[PBEsol] MgS in P3m1: electron band mass = 0.25 m_e
[LDA] Ti2N2S in Cmc21, +2% uniaxial strain along [001], other dimensions held: calculated direct band gap = 1.262 eV
[PBEsol] MgAs2O6 in P-421m: lowest zone-center optical phonon frequency (negative if imaginary) = 93.54 cm-1
[r²SCAN] ordered Cd0.5Zn0.5Te in P-4m2, +1% axial strain in the [110] direction: electron band mass = 0.10 m_e
[PBEsol] ordered LaP0.8As0.2 in Immm: calculated energy gap = 0.0 eV
[r2SCAN+D4] In2S2Te in R3m, -2.25% axial strain in the [0001] direction: calculated energy gap = 0.0 eV
[PBEsol] LaInS2 in R-3m, under biaxial strain of -3% in the (0001) plane (remark: doubtful): electron band mass = 1.01 m_e
[AM05] LaCu2Ga in P6_3/mmc: cell volume per atom = 19 Å³ per atom
[r2SCAN+D3(BJ)] CuGaTe2 in Pm, under biaxial strain of -1.6% in the (001) plane: DOS near EF (about ±0.2 eV) = 0.033 states/eV per atom, strain energy = 3.584 meV per atom, mean in-plane normal stress in the tension-positive convention = -1.388 GPa
[r2SCAN+D3(BJ)] C2H14F4O5SeZr in P-1 (remark: doubtful: it includes the strain energy of another functional's geometry): ΔHf = -1.3 eV atom⁻¹
[r²SCAN] ordered ScHf0.5Zr1.5Al3 in C2: ΔHf = -0.5 eV atom⁻¹
[HLE17] GeAs2Te4 in R-3m: calculated energy gap = 0.5 eV
[PET-MAD-S 1.6 (machine-learned potential)] Ba2ZnAsBi in P2_1/m, under biaxial strain of -3% in the (010) plane: strain energy = 11.20 meV per atom, mean in-plane normal stress in the tension-positive convention = -1.683 GPa
[WC] YTiPt6 in P4/mmm: DOS near EF (about ±0.2 eV) = 0.487 states/eV per atom
[r²SCAN] full-Heusler MnCo2Al, under biaxial strain of +1.5% in the (001) plane: magnetic moment per atom = 1.2 Bohr magnetons per atom; vs measured: unstrained MnCo2Al (L2_1 Heusler, Fm-3m): saturation moment per atom 1.01 μB
[r²SCAN] RuCu5 in P4/mmm: crystallographic density Dx = 9.768 g/cm3, nearest-neighbor distance averaged over all atoms = 2.530 Å, unit cell dimension a = 2.539 Å, c-axis length = 11.04 Å, mean bond length between the Ru site and its 12 nearest neighbours = 2.618 Å